DFT results

## Ta5WRu6 (space group Immm)
HSE06 results
E_form: -0.50 eV atom⁻¹

## BaCaSeTe (space group Cm)
PBEsol results
E_form: -1.83 eV atom⁻¹

## TiRh2Al (space group Fm-3m)
rVV10 results
E_form: -0.95 eV atom⁻¹

## Pd5Cu (space group P4/mmm)
SevenNet-l3i5 (machine-learned potential) results
E_form: -0.06 eV atom⁻¹

## SnPtSe4 (space group C2/m)
r2SCAN+rVV10 results
E_form: -0.47 eV atom⁻¹

## Sc4SiSe3 (space group Cmmm)
r2SCAN results
E_form: -1.64 eV atom⁻¹

## HfMo2Se4Te2 (space group P3m1)
r2SCAN+rVV10 results
E_form: -0.75 eV atom⁻¹

## Hf4Si2CO (space group P-3m1)
SevenNet-0 (machine-learned potential) results
remark: doubtful: it relaxed to a cell whose proportions differ from the given one's by over 8%
E_form: -1.14 eV atom⁻¹

## Fe2InS2 (space group I4/mmm)
MS-PBEl results
E_form: -0.13 eV atom⁻¹

## Ti7Mn2 (space group C2/m)
TM results
remark: doubtful: it includes the strain energy of another functional's geometry
E_form: -0.13 eV atom⁻¹

## Ni2CoSn (space group F-43m)
rev-vdW-DF2 results
remark: doubtful: it includes the strain energy of another functional's geometry
E_form: -0.04 eV atom⁻¹

## HfSn2SiO8 (space group Pmmn)
MACE-MPA-0 (machine-learned potential) results
E_form: -2.45 eV atom⁻¹

## Nb3Cr (space group P63/mmc)
PBEsol results
E_form: 0.15 eV atom⁻¹

## BaSiOSe2 (space group P212121)
HSE06 results
E_form: -2.01 eV atom⁻¹

## CrCoCuCd (space group P4/nmm)
r2SCAN results
remark: doubtful: it includes the strain energy of another functional's geometry
E_form: 0.39 eV atom⁻¹

## BaAl2ZrO6 (space group R-3)
RPA@r2SCAN results
E_form: -3.34 eV atom⁻¹

## InGa4Al2N7 (space group R3m)
MACE-MPA-0 (machine-learned potential) results
E_form: -0.67 eV atom⁻¹

## CaScAu2Ge2 (space group P-3m1)
MACE-MPA-0 (machine-learned potential) results
E_form: -0.69 eV atom⁻¹

## ReNi7 (space group Fm-3m)
TM results
remark: doubtful
E_form: 0.08 eV atom⁻¹

## TaWNb2Si4P4 (space group I4mm)
r2SCAN+SOC results
E_form: -0.57 eV atom⁻¹

## Ca3PbSn2O9 (space group P-3m1)
MACE-MPA-0 (machine-learned potential) results
E_form: -2.03 eV atom⁻¹

## Ti2NiSi2 (space group P4/mbm)
optB88-vdW results
E_form: -0.68 eV atom⁻¹

## MoPt4Se10 (space group C2/m)
r2SCAN+rVV10 results
E_form: -0.41 eV atom⁻¹

## Ga2Hf2O7 (space group C2/m)
HSE06 results
E_form: -2.65 eV atom⁻¹

## MnCo2Pt5Ni2 (space group P2/m)
r2SCAN results
E_form: -0.25 eV atom⁻¹

## WSb2 (space group Pa-3)
r2SCAN results
E_form: 0.84 eV atom⁻¹

## Nb6WFe (space group Amm2)
HSE06 results
remark: doubtful: it includes the strain energy of another functional's geometry
E_form: 0.16 eV atom⁻¹

## In3SnBi (space group P21/m)
optB86b-vdW results
remark: doubtful: it includes the strain energy of another functional's geometry
E_form: 0.00 eV atom⁻¹

## Cu7Ni (space group Fm-3m)
r2SCAN results
remark: doubtful: it includes the strain energy of another functional's geometry
E_form: 0.01 eV atom⁻¹

## CoCu4Al7 (space group Cmm2)
rSCAN results
remark: doubtful: it includes the strain energy of another functional's geometry
E_form: -0.10 eV atom⁻¹

## BaPt (space group P63/mmc)
HSE06 results
E_form: -0.88 eV atom⁻¹

## NbCu7 (space group Fm-3m)
OFR2 results
remark: doubtful: it includes the strain energy of another functional's geometry
E_form: 0.23 eV atom⁻¹